compound & space group & system & theory & remark & result \\
\hline
Fe$_5$Ga$_2$Al & I4/mmm & - & DFT (r2SCAN) & - & formation energy -0.07 eV/atom \\
B8O & R3m & (01-12) surface & DFT (r2SCAN) & may be polar & surface energy 2.70 J/m2 \\
TlDy$_{15}$O$_{23}$(O$_2$) & P1 & - & hybrid DFT (HSE06) & 4f levels left out & theoretical band gap 4.22 eV \\
Li5V4B10F2 & R-3m & - & DFT (r2SCAN) & - & formation energy -1.07 eV/atom \\
K2Mg5B4N8 & C2/c & - & DFT (r2SCAN) & - & density 2.01 g/cm³; energy above competing phases 32 meV/atom; cohesive energy 4.84 eV/atom \\
tetrarooseveltite (BiAsO$_4$) & - & - & r²SCAN+rVV10 & - & shear modulus 46 GPa; Young's modulus 125 GPa \\
Na$_6$HfSn$_2$S$_9$ (331) & C2/m & - & r²SCAN+rVV10 & - & surface energy 0.49 J/m2 \\
NaCdAlS$_3$ & Cc & - & r²SCAN+rVV10 & - & net magnetic moment 0.00 μB/atom \\
Ag2CdGeO4 & I-42m & - & DFT (r2SCAN) & - & density 6.43 g/cm³; energy above competing phases 64 meV/atom; cohesive energy 3.76 eV/atom \\
K$_8$Sr$_8$Sn$_8$HCl$_{38}$F & P1 & - & r²SCAN+rVV10 & - & bulk modulus 27 GPa \\
ThWCoSi$_2$ (100) & Cccm & - & DFT (r2SCAN) & - & work function 2.72 eV \\
TaNb$_2$O$_6$ (120) & P2$_1$/c & - & DFT (r2SCAN) & - & surface energy 1.53 J/m2 \\
sillenite Bi$_{12}$GeO$_{20}$ (110) & - & - & DFT (r2SCAN) & about 0.4 eV less on a face of like energy & semilocal electron affinity 2.76 eV; semilocal ionisation energy 5.71 eV \\
LiNb$_8$O$_{10}$ & Pmm2 & - & DFT (r2SCAN) & - & net magnetic moment 0.00 μB/atom \\
Ba$_{32}$Ga$_{12}$O & P-1 & - & r²SCAN+rVV10 & - & shear modulus 8 GPa; Young's modulus 21 GPa \\
LuPaO$_4$ & C2/m & - & SCAN & - & density 10.40 g/cm³ \\
Mo$_3$Te$_4$ & R-3 & - & DFT (r2SCAN) & - & density 7.17 g/cm³; energy above competing phases -42 meV/atom; cohesive energy 4.01 eV/atom; states at Fermi level 0.31 per eV per atom \\
Ca$_2$As$_2$O$_7$ (111) & Fd-3m & - & DFT (r2SCAN) & - & surface energy 1.32 J/m2 \\
KTi8Nb4TlPb2Sn3 & C2/m, monoclinic & - & r²SCAN+rVV10 & - & net magnetic moment 0.00 μB/atom \\
NdCu3Ni4O12 & R-3, no. 148 & - & DFT (r2SCAN) & 4f moments left out & largest atomic moment 0.88 μB; magnetisation 0.00 T; size of the spin polarisation at Fermi level 0.00 %; lead of parallel spins over the best other order -54 meV per magnetic atom \\
SrMn$_4$(PO$_4$)$_6$ & C2 & - & r²SCAN+U & - & density 3.30 g/cm³; energy above competing phases 87 meV/atom \\
Ni$_3$Ge$_2$ & P6$_3$/m & C$_\text{i}$ & DFT (r2SCAN) & - & binding energy of one added C atom -2.60 eV; volume that one added C atom takes up 9.3 Å³; change of the cell's net moment with one C atom added 0.00 μB \\
SrZnMn(PO$_4$)$_2$ & P-1 & - & r²SCAN+U & - & volume 12.2 Å³/atom \\
Ag$_2$CdSiO$_4$ (10-1) & Pc & - & r²SCAN+rVV10 & may be polar & surface energy 0.96 J/m2 \\